Computed values

| compound | system | method | remark | result |
|---|---|---|---|---|
| Hf₀.₅Zr₀.₅O₂ (polar orthorhombic Pca2₁) doped with Ho on 18.8% of the cation sublattice and charge-balanced by vacancies on 4.69% of O sites | mechanically free, single Hf₁₃Zr₁₃Ho₆O₆₁ SQS, monodomain, long axis as 1, polarization as 3, sign of P taken from the fluorite reference | HSE06 hybrid DFT | not checked against measurements; the polar phase is strongly distorted; a more distorted form of the stress-free polar phase is lower | e31 0.03 C/m2; e32 -0.39 C/m2; e15 0.04 C/m2; e24 0.47 C/m2 |
| polar orthorhombic (Pca21) Hf₀.₅Zr₀.₅O₂ with Ga on 6.25% of the cation sites and P on 6.25% of the cation sites | mechanically free, single Hf₁₄Zr₁₄Ga₂P₂O₆₄ SQS, monodomain, long axis as 1, polarization as 3, sign of P taken from the fluorite reference | r²SCAN+rVV10 | not checked against measurements | e31 -1.55 C/m2; e32 -1.51 C/m2; e15 -0.16 C/m2; e24 0.63 C/m2 |
| wurtzite Zn₀.₆₇Mg₀.₃₃O:Sc with 12.5% cation-site substitution and 6.25% of cation sites vacant for charge compensation | fully relaxed, single Zn₂₃Mg₁₆Sc₆O₄₈ SQS, single domain | r2SCAN meta-GGA | not checked against measurements | e31 -0.45 C/m2; e15 -0.31 C/m2; e31,f piezoelectric coefficient of a substrate-clamped film -2.36 C/m2 |
| polar orthorhombic (Pca21) HfO2 with Y on 6.25% of the cation sites and V on 6.25% of the cation sites | stress-free, one quasi-random Hf28Y2V2O64 cell, single domain, axis 1 the long one and 3 along the polarization as counted from fluorite | GGA-PBEsol | not checked against measurements | e31 -1.90 C/m2; e32 -1.56 C/m2; e15 0.15 C/m2; e24 0.66 C/m2 |
| polar orthorhombic (Pca21) ZrO2 with V on 6.25% of the cation sites and N on 3.12% of the anion sites | stress-free, one quasi-random Zr30V2O62N2 cell, single domain, axis 1 the long one and 3 along the polarization as counted from fluorite | GGA-PBEsol | not checked against measurements | e31 -2.34 C/m2; e32 -2.14 C/m2; e15 -0.43 C/m2; e24 0.77 C/m2 |